DFT results

According to r²SCAN+rVV10, a surface Ti atom (bonded to 8 Si, and to Cl of the adsorbate; 0.1 Å above the adsorbate-free surface's top heavy atom; one of 3 alike) beside reacted InCl3 (split into In (on Si) and 3 × Cl (on Ti)) on bare, unpassivated (001) surface of the C54 polymorph of TiSi2 (coverage = 0.64/nm2) (remark: the thin slab distorts; the surface is metastable, as it has a lower form; other products may be lower) has a smallest bonded Ti–Si distance of 2.63 Å, a largest bond length d(Ti–Si) of 2.90 Å and a Ti(surface)-Cl(adsorbate) bond distance of 2.33 Å.